Calculated properties

* Al4CuRu [P4/mmm], -1.5% (110) biaxial strain: PBE calculated band gap 0.00 eV
* HfZr3S8 [R-3m]: PBEsol ΔEf -1.37 eV atom⁻¹
* K2TaBiS6 [P4/mmm]: SevenNet-0 (machine-learned potential) compression modulus 40 GPa
* NbTaAl2N4O2 [P1], +2% (001) biaxial strain: HSE06@PBE calculated minimum vertical band gap 4.287 eV
* ZnHgSe2 [P3m1]: vdW-DF-cx ΔEf -0.40 eV atom⁻¹
* MgCdCl4, sheet: TPSS ionization energy 8.05 eV
* NbWC [R3m]: PET-MAD-S 1.6 (machine-learned potential) atomic volume 13.2 Å3/atom
* β-HgS [F-43m], on the lattice of CdS: r2SCAN+rVV10 modulus of rigidity (Hill average) 11.45 GPa, modulus of elasticity (Hill average) 32.56 GPa, C11 76.74 GPa, C12 65.18 GPa, C44 18.06 GPa, Poisson's ratio νH in the Hill approximation 0.421 [experiment: unstrained HgS (cubic, F-43m): C11 = 81.3 GPa, C44 = 26.4 GPa; unstrained HgS (β, F-43m): C12 = 62.2 GPa (300 K)]
* Al2O3 (aluminum(III) oxide) [R-3]: r²SCAN harmonic mean of the directional hole effective masses 2.042 m_0
* SiGe3 [P-6m2]: Tersoff (force field) atomic volume 21.9 Å3/atom
* Pb6S3SeTe2 [C2/m], -1% biaxial strain in the (100) plane: PBE longest Se–neighbour distance in the first coordination sphere 3.129 Å, lattice strain Δd/d0 of the (100) planes 0.731 %
* RhIr [P4/mmm]: vdW-DF-cx density of states within about 0.2 eV of the Fermi energy 1.124 states/eV per atom, average Fermi velocity 6.104 10⁵ m/s
* RuLaKO4 [I4mm], +4.5% (001) biaxial strain: PBEsol DOS at EF 0.864 states/eV per atom, E_strain 45.49 meV per atom, average in-plane normal stress (+ tensile, − compressive) 10.64 GPa
* AuRbSe [Cmcm], +2.4% equibiaxial strain in (100), other strain components zero: GW (G0W0@PBEsol) calculated band gap 2.90 eV
* ZnCd2Te3 [P3m1], ordered, space group P3m1, 33% unlike pairs: HSE06@PBE calculated minimum vertical band gap 1.280 eV
* CaSrO2 [R-3m], under uniaxial strain of -1.2% in the [0001] direction: PBE harmonic mean of the directional hole effective masses 0.861 m_0, E_strain 1.118 meV per atom, uniaxial stress (tension positive) -1.860 GPa